DFT-r2SCAN run on ZrFeCo4 [F-43m], Zn substituting for Fe, 1 in 4 finished: density of electronic states g(E) within roughly 0.4 eV on either side of the Fermi level = 0.914 states/eV per atom, spin polarization P close to the Fermi level = -55.48 %, net magnetic moment of the simulation cell (spin only) = 31.52 μ_B, largest atomic spin magnetic moment = 3.113 μ_B
r2SCAN+D3(BJ)-ATM run on In6GaSn2 [C2/m], neutral Ga antisite on the Sn site, 27-atom supercell, referenced to the pure elements finished: defect formation energy = 0.06 eV
DFT-PBEsol run on chalcopyrite CuAlS2 [I-42d], Te substituting for Al, 1 in 8 finished: substitution energy = 4.40 eV
DFT-HSE06 run on SrPbSe2 [P4/mmm], (110) surface, 12.3 Å film finished: electron affinity (EA) = 2.68 eV
rVV10 run on InGa5Se5S [Cm], free-standing 2D crystal, layer count 2 finished: energy of cleavage = 0.34 J/m²
SCAN run on LaYTa2O8 [C2], Nb incorporated on the Ta sublattice (site 1 of 2), 1 of 4 replaced finished: calculated widest gap in the density of states around E_F = 4.180 eV, calculated ε(lowest unoccupied) − ε(highest occupied) = 4.180 eV
DFT-r2SCAN run on Ti2RhCo5 [I4/mmm], Mn incorporated on the Co sublattice (next to 8 Co and 4 Ti), 1 of 20 replaced (remark: doubtful: it includes the strain energy of another functional's geometry) finished: substitution energy = -2.78 eV
DFT-HSE06 run on BaLaTe2 (10-10) surface [R-3m], slab thickness = 5.4 Å (remark: doubtful: it includes the strain energy of another functional's geometry) finished: γ_surf = 0.63 J/m²
DFT-HSE06 run on IrRh2Pt [P4/mmm], (110) surface, 7.6 Å film (remark: doubtful: it includes the strain energy of another functional's geometry) finished: γ_surf = 2.78 J/m²
rVV10 run on TiSnS4 [P-3m1], neutral S vacancy defect (site 4 of 4), simulation box of 36 atoms (remark: doubtful: the moment doesn't fit the electron count, so bands are partly filled on this k-mesh) finished: net magnetic moment of the simulation cell (spin only) = 1.656 μ_B, largest atomic spin magnetic moment = 0.466 μ_B
TASK run on tungsten(VI) dichloride dioxide (WO2Cl2), S incorporated on the Cl sublattice in a sheet, doped with 25% sulfur finished: net magnetic moment of the simulation cell (spin only) = 1 μ_B, largest atomic spin magnetic moment = 0.585 μ_B
HISS run on Co2NiGa3 (110) surface [P4/mmm], slab thickness = 7.9 Å finished: net magnetic moment μ = 0.62 μB/atom
AM05 run on Y7Ni2TeSe [Imm2] (remark: doubtful: it includes the strain energy of another functional's geometry) finished: alloy formation enthalpy from the Imm2 parent compounds Y7Ni2Te2 and Y7Ni2Se2 = 0.960 meV/atom
DFT-PBEsol run on Ga4TeSeS2, free-standing 2D crystal finished: CBM effective mass = 0.21 m_e
rVV10 run on CaMg2Cu4 [I4/mmm], neutral Ca vacancy defect, 28-atom supercell, referenced to the pure elements (remark: doubtful: it includes the strain energy of another functional's geometry) finished: defect formation energy = 2.58 eV
DFT-PBEsol run on Sr3ScIn12 [P4/mmm], neutral In antisite on the Sr site (site 1 of 2), 32-atom supercell, referenced to the pure elements (remark: doubtful) finished: defect formation energy = 1.52 eV
DFT-HSE06 run on Ta2W3C5 [Amm2], neutral Ta vacancy defect, simulation box of 30 atoms finished: density of electronic states g(E) within roughly 0.4 eV on either side of the Fermi level = 0.334 states/eV per atom
DFT-r2SCAN run on TaSn3S7Se [P3m1], Sb incorporated on the Ta sublattice, 1 of 4 replaced finished: density of electronic states g(E) within roughly 0.4 eV on either side of the Fermi level = 0.142 states/eV per atom
HISS run on CaSn2S5 [Pmmn], free-standing 2D crystal, layer count 3 finished: electron affinity (EA) = 4.66 eV
DFT-PBEsol run on Ti2CuH2 [I4/mmm], (100) surface, 4.7 Å film finished: density of electronic states g(E) within roughly 0.2 eV on either side of the Fermi level = 0.834 states/eV per atom
DFT-HSE06 run on 2H-BaNiO3 [P63/mmc], (11-20) surface, 8.4 Å film finished: γ_surf = 0.95 J/m²
DFT-PBEsol run on Fe3Pd5 (110) surface [P4/mmm], slab thickness = 9.6 Å finished: net magnetic moment μ = 1.39 μB/atom
rev-vdW-DF2 run on titanium diselenide (TiSe2) [P-3c1], free-standing 2D crystal, layer count 2 finished: average nearest-neighbour interatomic distance = 2.511 Å, thickness excluding van der Waals radii = 9.185 Å, avg. interlayer spacing = 6.066 Å
PBEsol+SOC run on Ta2WCo9 [P-3m1], (0001) surface, 6.2 Å film finished: γ_surf = 2.98 J/m²